Simulation summary

GeSi6C in Amm2, Sb substituting for Ge, 1 in 4
functional: HSE12
DOS within ~0.4 eV of E_F: 0.093 states/eV per atom

Zr3CoGe2 in Pnma, no. 62, (1 0 0) face, 16.0 Å thin film
functional: HSEsol
calculated VBM–CBM gap: 0.00 eV

Ta2Ru3IrAl2 in P4mm, no. 99, neutral tantalum antisite on the aluminum site (next to 8 Ru), 32 atoms per supercell, pure elements as reference
functional: DFT-r2SCAN
E_form: 1.35 eV

BaCaMg2P2H2 in Imma, no. 74
functional: vdW-DF3-opt2
remark: doubtful: it includes the strain energy of another functional's geometry
formation energy from the elements: -0.84 eV atom⁻¹

Co8N in Fm-3m, no. 225, substitutional phosphorus impurity at the nitrogen site, 1 in every 4 substituted
functional: DFT-r2SCAN
ΔE_sub: 1.33 eV

TaNiGa in P-6m2, no. 187, (11-20) face, 6.2 Å thin film
functional: DFT-PBEsol
calculated VBM–CBM gap: 0.00 eV

BaMnP2Se8 in P-3, no. 147
functional: EV93
remark: doubtful: the gap is so narrow that the bands may be inverted
electron band mass: 1.37 mₑ

NaRuPb2O6 in P21/c, no. 14
functional: SevenNet-l3i5 (machine-learned potential)
remark: without LO-TO splitting
highest optical phonon frequency at Γ: 562 cm^-1

LaGeI in P-3m1, no. 164
functional: r2SCAN+D3(BJ)
cell volume per atom: 32.5 Å³/atom

ScNiAl4 in P21/m, no. 11, substitutional gallium impurity at the aluminum site (4-fold site), 1 in every 16 substituted
functional: r2SCAN+SOC
ΔE_sub: 0.11 eV

TlFeS2 in C2/m, no. 12, neutral native thallium interstitial, supercell of 32 atoms
functional: DFT-PBEsol
remark: doubtful: the cells may be in different spin or electronic states, so their differences needn't come from the stated change
DOS within ~0.4 eV of E_F: 0.572 states/eV per atom

Cs3MnI5 in I4/mcm, no. 140
functional: HISS
calculated largest E_g near the Fermi energy: 4.759 eV
calculated energy of the lowest unoccupied state relative to the highest occupied state: 4.759 eV
max. atomic spin moment m_s: 4.659 Bohr magnetons

Ag2SiAs2 in I-42d, (110) surface, 7.2 Å film
functional: DFT-HSE06
ionization energy: 5.26 eV

EuPtGe in P213, no. 198, (0 0 1) face, 12.9 Å thin film
functional: DFT-HSE06
net magnetization: 2.36 μB/atom

K2Ag2TiS4 in P1
functional: mBEEF
strong-absorption onset (α = 10 μm⁻¹): 2.312 eV
reflectance (589 nm): 21.00 %
index of refraction at 589 nm: 2.650
optical constant k at λ = 589 nm: 0.311
index of refraction at 193 nm: 1.817
optical constant k at λ = 193 nm: 1.056

MgGaAlS3Se in Cm, no. 8
functional: MVS
calculated VBM–CBM gap: 3.26 eV

ZrFe4P2 in P42/mnm, no. 136, neutral iron antisite on the zirconium site, supercell of 28 atoms
functional: DFT-HSE06
DOS within ~0.4 eV of E_F: 0.319 states/eV per atom
near-E_F spin polarization: -45.26 %
total magnetization of the cell: 46.24 Bohr magnetons
max. atomic spin moment m_s: 3.343 Bohr magnetons

Sc2RhPd in P4/mmm, Ni substituting for Pd, 1 in 8
functional: DFT (LDA)
DOS within ~0.4 eV of E_F: 0.626 states/eV per atom

HRhS2 in Pmn21, no. 31
functional: GW (G0W0 from r2SCAN)
calculated VBM–CBM gap: 1.24 eV

Cu8Li3Zn3 in C2/m, no. 12
functional: SG4
calculated VBM–CBM gap: 0.00 eV

Pt4Au in I4/m, no. 87
functional: DFT-PBEsol
cell volume per atom: 15.4 Å³/atom

Fe2AlGe in Fm-3m, no. 225, substitutional silicon impurity at the germanium site, 1 in every 8 substituted
functional: DFT-PBEsol
DOS within ~0.4 eV of E_F: 0.861 states/eV per atom
max. atomic spin moment m_s: 0.000 Bohr magnetons

Fe4CoPt3 in C2/m, no. 12, substitutional silver impurity at the platinum site (next to 4 Co and 8 Fe), 1 in every 12 substituted
functional: BEEF-vdW
ΔE_sub: 1.52 eV

In3Se4 in R-3m, no. 166, substitutional nickel impurity at the indium site (3-fold site), 1 in every 12 substituted
functional: HSE12
remark: doubtful
total magnetization of the cell: 1.29 Bohr magnetons

Hg2Zn3Te5 in I-4m2, no. 119, (1 0 0) face, 4.4 Å thin film
functional: DFT (LDA)
electron affinity (EA): 3.29 eV

Ni2B in Pnma, neutral B interstitial, 24-atom cell, Ni-rich
functional: DFT-HSE06
remark: doubtful: it includes the strain energy of another functional's geometry
E_form: 0.94 eV

Mg2Zn5O7 in C2/m, no. 12, substitutional gallium impurity at the zinc site (site 1 of 3), 1 in every 15 substituted
functional: PET-OMat-S+D3(BJ) (machine-learned potential)
ΔE_sub: 0.20 eV

MgNi5P2 in Immm, no. 71
functional: DFT-r2SCAN
lattice parameter a: 3.443 Å
lattice parameter b: 6.379 Å
c-axis length: 8.798 Å
crystallographic density D_x: 6.525 g/cc
mean nearest-neighbour distance: 2.231 Å
minimum atomic pair distance r_min: 2.144 Å

Ta4Nb3VC8 in P2/m, no. 10
functional: DFT-HSE06
DOS within ~0.4 eV of E_F: 0.298 states/eV per atom

MoIr3Al2 in P4/mmm, (110) surface, 6.1 Å film
functional: DFT (LDA)
calculated VBM–CBM gap: 0.00 eV

Zr3Ta2AlC2 in P3m1, (11-20) surface, 6.3 Å film
functional: DFT-PBEsol
specific surface energy: 2.47 J/m^2

La2Ni3PtSi2Ge2 in I212121, no. 24
functional: DFT (LDA)
DOS within ~0.4 eV of E_F: 0.601 states/eV per atom